First-principles data

We ran PBE+D3(BJ) on ReTiS3Te [#156] and found that its calculated electronic band gap is 0.00 eV.
When double perovskite MoCoBa2O6 is calculated with HSEsol (remark: not the ground state), the calculated electronic band gap is 0.00 eV.
We ran HSE06 on Au6SbAsO8 [#195] (on the lattice of Ag6SbAsO8) and found that its calculated electronic band gap is 0.00 eV.
When tetragonal perovskite TiBaO3 (-1% uniaxial strain along [100]) is calculated with HSE06, the calculated electronic band gap is 3.29 eV. When TiBaO3 (P4mm) is measured, the band gap is 3.3 eV (n-type).
When YCaPS [#123] (-2.4% biaxial strain in the (100) plane, other dimensions held) is calculated with PBEsol, the calculated electronic band gap is 0.00 eV.
When SrMn2Si2 [P4mm] is calculated with PBEsol, the calculated electronic band gap is 0.00 eV.
When TiZrSi2O8 [I-4m2] is calculated with PBE, the calculated electronic band gap is 2.47 eV.
We ran LAK on PdSi [#198] and found that its calculated electronic band gap is 0.00 eV. Measurements on PdSi (B31, Pnma) find a band gap of 0 eV (a metal, no gap).
When ordered Sn0.25Ge0.125Si0.625 [#160] (+2% biaxial strain in the (100) plane) is calculated with PBE0, the calculated electronic band gap is 0.78 eV.
We ran PBEsol0 on B20 CoSi [#198] (+1% biaxial strain in the (001) plane) and found that its calculated electronic band gap is 0.80 eV.
We ran BLYP on LuYLa2O6 [#156] (P3m1 order with 10% unlike pairs) and found that its calculated electronic band gap is 3.62 eV.
When RuMo [#187] (at 5 GPa) is calculated with PBEsol, the calculated electronic band gap is 0.00 eV. Measurements on Mo0.5Ru0.5 (alloy) at ambient pressure find a band gap of 0 eV (a metal, no gap).